Formula & Space group & Functional & Result \\
\hline
tetragonal SrAu2Sn2 & P4/nmm & r2SCAN meta-GGA & states at Fermi level with spin-orbit coupling 0.37 per eV per atom \\
BaAu7Ge2 & Cmmm & r2SCAN meta-GGA & states at Fermi level with spin-orbit coupling 0.26 per eV per atom \\
ZrPd2Au & I4/mmm & r2SCAN meta-GGA & states at Fermi level with spin-orbit coupling 0.33 per eV per atom \\
Hf2TiPd3 & Cmmm & r2SCAN meta-GGA & states at Fermi level with spin-orbit coupling 0.73 per eV per atom \\
tetragonal LaIrCuGa2 & P4/nmm & r2SCAN meta-GGA & states at Fermi level with spin-orbit coupling 0.49 per eV per atom \\
tetragonal Ca2PtZn4Ga3 & P-4m2 & r2SCAN meta-GGA & states at Fermi level with spin-orbit coupling 0.42 per eV per atom \\
rhombohedral Co2AuSi4 & R-3m & r2SCAN meta-GGA & states at Fermi level with spin-orbit coupling 0.37 per eV per atom \\
cubic WZn7 & Fm-3m & r2SCAN meta-GGA & states at Fermi level with spin-orbit coupling 0.24 per eV per atom; cohesive energy with spin-orbit coupling 2.17 eV/atom \\